| Formula | Symmetry | System | Functional | Energy of formation [eV] |
|---|---|---|---|---|
| HfTi$_2$Zn$_3$ intermetallic | P4/mmm | neutral Zn on the Ti site (ZnTi), supercell size: 24 atoms, reference: pure elements | r2SCAN | 0.63 |
| K2RuF2Cl4 | C2/m | neutral Ru interstitial, 36-atom cell, from the pure elements | MACE-MPA-0+D3(BJ) (machine-learned potential) | 2.44 |